Computed values

compound	symmetry	method	remark	energy relative to the lonsdaleite phase [meV/atom]
Si	Ia$\bar{3}$	PBEsol	doubtful: it includes the strain energy of another functional's geometry	110.6
ST12 Ge	-	GFN1-xTB (tight binding)	-	144.0